Calculations on the IrPtSi2(100) surface (Pmn2_1) (5.3 Å slab) with vdW-DF-cx yield an electronic density of states near the Fermi level (within about 0.4 eV) of 0.425 states/eV per atom.

Calculations on the neutral F interstitial in Si4C3Ge (P-4m2) (32-atom supercell) with DFT-r2SCAN yield an electronic density of states near the Fermi level (within about 0.4 eV) of 0.135 states/eV per atom.

Calculations on HfNb2TiO8 (Pmmm) with DFT-PBEsol yield an electronic density of states near the Fermi level (within about 0.4 eV) of 0.409 states/eV per atom.

Calculations on HfZr2W3N6 (P3) with MS2 yield an electronic density of states near the Fermi level (within about 0.4 eV) of 0.137 states/eV per atom and a mixing enthalpy with respect to P3 ZrWN2 and P3 HfWN2 of 4.376 meV atom⁻¹.

With DFT-PBEsol, we obtain for a neutral missing Pt atom (site 2 of 3) in tetragonal Pt3Al (P4/mbm) (32-atom supercell) an electronic density of states near the Fermi level (within about 0.4 eV) of 0.561 states/eV per atom.

Calculations on Rb2SbCl6 (Fm-3m) with DFT (LDA) yield an electronic density of states near the Fermi level (within about 0.4 eV) of 0.254 states/eV per atom.

With DFT-r2SCAN, we obtain for FeCoB2 (Pmn2_1) an electronic density of states near the Fermi level (within about 0.4 eV) of 0.467 states/eV per atom, an electron spin polarization in an energy window around EF of -41.19 % and a maximum local spin moment of 1.671 Bohr magnetons.

With rev-vdW-DF2, we obtain for Nb substituting for Ta (next to 6 Te) in TaSTe (P-6m2) (12.5% Nb-doped) (remark: doubtful: the cells may differ in a second way, such as a distortion that only some of them made, so their differences needn't come from the stated change) an electronic density of states near the Fermi level (within about 0.4 eV) of 0.787 states/eV per atom.

With optB88-vdW, we obtain for NbWS2Te2 (P-6m2) an electronic density of states near the Fermi level (within about 0.4 eV) of 0.530 states/eV per atom.

Calculations on Ta2NbMo4 (Fmm2) with DFT-PBEsol yield an electronic density of states near the Fermi level (within about 0.4 eV) of 0.669 states/eV per atom.

With DFT-PBE, we obtain for F substituting for C (next to 3 Nb and 3 Ti) in Ti3NbAl2C2 (P3m1) (1/8 substitution) an electronic density of states near the Fermi level (within about 0.4 eV) of 0.439 states/eV per atom.

With DFT-r2SCAN, we obtain for Cd substituting for Al in InAlAs2 (P-3m1) (1/9 substitution) an electronic density of states near the Fermi level (within about 0.4 eV) of 0.361 states/eV per atom.

With DFT (LDA), we obtain for a neutral Mo self-interstitial in MoSiC2 (R3m) (28-atom supercell) an electronic density of states near the Fermi level (within about 0.4 eV) of 0.406 states/eV per atom.

Calculations on La2PdPt3Ga3Al3 (P3m1) with DFT-PBE yield an electronic density of states near the Fermi level (within about 0.4 eV) of 0.405 states/eV per atom.

Calculations on a neutral missing N atom in Ba2N (R-3m) (36-atom supercell) with DFT-PBEsol yield an electronic density of states near the Fermi level (within about 0.4 eV) of 0.660 states/eV per atom.

Calculations on a neutral missing C atom (next to 2 Mo, 1 Nb and 3 Zr) in Zr2NbMoC4 (C2/m) (32-atom supercell) with DFT-r2SCAN yield an electronic density of states near the Fermi level (within about 0.4 eV) of 0.336 states/eV per atom.

With rSCAN, we obtain for AuAg (R-3m) an electronic density of states near the Fermi level (within about 0.4 eV) of 0.269 states/eV per atom.

With DFT-PBEsol, we obtain for NbWMo (P3m1) an electronic density of states near the Fermi level (within about 0.4 eV) of 0.498 states/eV per atom.

With DFT-PBEsol, we obtain for a neutral Si-on-Ge antisite in Zr2Ti2Si3Ge (P1) (32-atom supercell) an electronic density of states near the Fermi level (within about 0.4 eV) of 0.406 states/eV per atom.

Calculations on TaSi3C2Ge2 (Cm) with DFT-r2SCAN yield an electronic density of states near the Fermi level (within about 0.4 eV) of 0.236 states/eV per atom.

With DFT-r2SCAN, we obtain for TiNbCo4 (F-43m) an electronic density of states near the Fermi level (within about 0.4 eV) of 1.187 states/eV per atom, an electron spin polarization in an energy window around EF of 5.51 % and a maximum local spin moment of 1.423 Bohr magnetons.

With DFT-r2SCAN, we obtain for Zr2Sn6AsTe15 (R3m) an electronic density of states near the Fermi level (within about 0.4 eV) of 0.505 states/eV per atom.

Calculations on AuCu2AsSe3S (Cm) with DFT (LDA) yield an electronic density of states near the Fermi level (within about 0.4 eV) of 0.539 states/eV per atom.

With DFT-r2SCAN, we obtain for rock-salt ScS (Fm-3m) an electronic density of states near the Fermi level (within about 0.4 eV) of 0.503 states/eV per atom.

With r2SCAN+rVV10, we obtain for Zr2Ti3N5 (C2/m) an electronic density of states near the Fermi level (within about 0.4 eV) of 0.401 states/eV per atom.

With DFT-PBEsol, we obtain for NaAgSc2Te4 (P4/mmm) an electronic density of states near the Fermi level (within about 0.4 eV) of 0.294 states/eV per atom.

Calculations on Zn substituting for Pd in La3Pd3As4 (I-43d) (16.7% Zn-doped) with r2SCAN+SOC yield an electronic density of states near the Fermi level (within about 0.4 eV) of 0.624 states/eV per atom.

Calculations on a neutral missing Nb atom (site 2 of 2) in Nb2WVO8 (Cmm2) (24-atom supercell) with DFT-r2SCAN (remark: not the ground state) yield an electronic density of states near the Fermi level (within about 0.4 eV) of 0.130 states/eV per atom, an electron spin polarization in an energy window around EF of 74.07 %, a total spin magnetic moment of the cell of 3 Bohr magnetons and a maximum local spin moment of 1.217 Bohr magnetons.

With DFT-PBE, we obtain for F substituting for O (site 1 of 3) in RuIr3O8 (Cmmm) (6.25% F-doped) an electronic density of states near the Fermi level (within about 0.4 eV) of 0.484 states/eV per atom.

With DFT-PBE, we obtain for Hg substituting for Al (site 3 of 3) in D023 ZrAl3 (I4/mmm) (8.33% Hg-doped) an electronic density of states near the Fermi level (within about 0.4 eV) of 0.306 states/eV per atom.

With DFT (LDA), we obtain for GeSi2C2Sn (P3m1) an electronic density of states near the Fermi level (within about 0.4 eV) of 0.130 states/eV per atom.

With DFT-PBEsol, we obtain for a neutral missing Sr atom in SrScIr4 (F-43m) (24-atom supercell) an electronic density of states near the Fermi level (within about 0.4 eV) of 0.767 states/eV per atom.